DFT results

When NiCo₃Fe₃ in Fmm2, no. 42 is calculated with EAM (force field), the lowest zone-centre optic mode frequency (negative when imaginary) is -26.77 1/cm.
When MgZn3Se2Te2 in Pmm2 is calculated with DFT (PBEsol), the lowest zone-centre optic mode frequency (negative when imaginary) is 37.30 1/cm.
We ran WC on ordered Sn₀.₆₂₅Si₀.₃₇₅ in P4̄m2, no. 115 and found that its lowest zone-centre optic mode frequency (negative when imaginary) is 29.09 1/cm.
When NiPd₃Mo in C2/c, no. 15 is calculated with EAM (force field), the lowest zone-centre optic mode frequency (negative when imaginary) is -55.38 1/cm.
We ran MACE-MPA-0 (machine-learned potential) on CrVAl in I4mm and found that its lowest zone-centre optic mode frequency (negative when imaginary) is 190.8 1/cm.
We ran PET-OMat-S (machine-learned potential) on Al₂RhRu₂Ta in P4mm, no. 99 and found that its lowest zone-centre optic mode frequency (negative when imaginary) is 94.59 1/cm.
When Pt₃BaSi in P4/nmm, no. 129 is calculated with DFT (PBEsol), the lowest zone-centre optic mode frequency (negative when imaginary) is 62.64 1/cm.
When CdHg₂SeTe₂ in P3m1, no. 156 is calculated with Stillinger-Weber (force field), the lowest zone-centre optic mode frequency (negative when imaginary) is 34.35 1/cm.
When Zn₅SnTe₆ in P3m1, no. 156 is calculated with SevenNet-l3i5 (machine-learned potential), the lowest zone-centre optic mode frequency (negative when imaginary) is 10.14 1/cm.
When Sc2AuIn8 in P4/mmm is calculated with SG4, the lowest zone-centre optic mode frequency (negative when imaginary) is 42.89 1/cm.
When Ti5RuFe4 in P4/mmm is calculated with SevenNet-0 (machine-learned potential), the lowest zone-centre optic mode frequency (negative when imaginary) is 37.55 1/cm.
When Ba4P2S in Fd-3m is calculated with DFT (PBEsol), the lowest zone-centre optic mode frequency (negative when imaginary) is 38.56 1/cm.
When TiNb₂Ca₃O₉ in P3̄m1, no. 164 is calculated with MACE-MPA-0 (machine-learned potential), the lowest zone-centre optic mode frequency (negative when imaginary) is -158.0 1/cm.
We ran DFT (r2SCAN) on LuPo in P63/mmc and found that its lowest zone-centre optic mode frequency (negative when imaginary) is 71.13 1/cm.
When Cd₆BeS₇ in R3m, no. 160 is calculated with PET-OMat-S (machine-learned potential), the lowest zone-centre optic mode frequency (negative when imaginary) is 24.37 1/cm.
When ordered GeS₀.₅Te₀.₅ in R3m, no. 160 (ε_biax = +0.75% in the (0001) plane) is calculated with MACE-MPA-0 (machine-learned potential), the lowest zone-centre optic mode frequency (negative when imaginary) is 62.89 1/cm.